TaB₂ (space group P6/mmm, #191), interstitial fluorine diffusion, fastest direction, in the (001) plane, at 1 bar F₂, assuming a dilute solution and no compound formation
functional: RPBE + harmonic transition-state theory on rescaled r2SCAN geometries and vibrations
remark: not checked against measurements; the real crystal is probably full of vacancies, unlike this ideal one
log₁₀[Φ/(atoms m⁻¹ s⁻¹)] at 100 °C: -37.3
log₁₀[Φ/(atoms m⁻¹ s⁻¹)] at 400 °C: -12.9
log₁₀[Φ/(atoms m⁻¹ s⁻¹)] at 800 °C: -1.5

one hydrogen atom incorporated in delta-phase Ni₂Si at the silicon lattice site 3.1 Å below the (100) surface terminated by nickel, b < a < c, H sits off-centre in its vacancy, formation of the vacancy included
functional: rev-vdW-DF2
H height above the topmost atoms of the clean surface: -3.61 angstrom
deviation of the hydrogen atom from the regular lattice position: 1.12 angstrom
closest hydrogen–nickel contact distance: 1.73 angstrom
Bader charge on H: -0.15 e
greatest distance moved by a host atom: 0.24 angstrom